First-principles data

r2SCAN run on Th2Se5 [Pbcn] finished: Vzz at the Th nucleus = 13.7 ×10²¹ V/m², η of the EFG at Th = 0.63, Th quadrupolar coupling magnitude = 1030 MHz, Th NQR frequency ν_NQR (highest line) = 290 MHz